Simulation summary

When the (100) face of TaP in I41md, No. 109 (5.0 Å film) is calculated with r2SCAN+SOC (remark: doubtful: it includes the strain energy of another functional's geometry), the surface energy σ is 2.95 J m⁻².
When the (010) face of Li2TlCl3 in Immm, No. 71 (7.7 Å film) is calculated with r2SCAN+SOC, the surface energy σ is 0.17 J m⁻².
When the (100) surface of WCrB in Immm (9.1 Å film) is calculated with optB86b-vdW (remark: doubtful: it includes the strain energy of another functional's geometry), the surface energy σ is 4.33 J m⁻².
When the (100) face of perovskite RbCuF3 in I4/mcm, No. 140 (8.8 Å film) is calculated with PBEsol, the surface energy σ is 0.32 J m⁻².
In the lab, ZnSe (F-43m) shows a surface energy of 0.6 J/m² ((110) face, fracture energy, fracture experiments). When the (11-20) face of ZnSe in R3m, No. 160 (8.0 Å film) is calculated with PBEsol, the surface energy σ is 0.38 J m⁻².
We ran PET-OMat-S (machine-learned potential) on the (110) face of Hf5MnRh4 in P4/mmm, No. 123 (9.0 Å film) and found that its surface energy σ is 1.65 J m⁻².
We ran r2SCAN on the (10-11) surface of Ni3Sn2 in R-3m (13.2 Å film) and found that its surface energy σ is 1.20 J m⁻².
We ran PBEsol on the (110) face of MgCuP in F-43m, No. 216 (4.1 Å film) and found that its surface energy σ is 0.78 J m⁻².
When the (100) face of Zr6MoAg in C2/m, No. 12 (7.0 Å film) is calculated with PBEsol, the surface energy σ is 1.77 J m⁻².
We ran PET-OMat-S (machine-learned potential) on the (110) face of IrNi3 in P4/mmm, No. 123 (7.3 Å film) and found that its surface energy σ is 2.42 J m⁻².
We ran PBEsol on the (11-20) surface of SrIn2N2 in P63/mmc (7.0 Å film) and found that its surface energy σ is 1.11 J m⁻².
When the (100) surface of Sr2Pt2Pd2P3 in I-4m2 (6.3 Å film) is calculated with PBEsol, the surface energy σ is 1.26 J m⁻².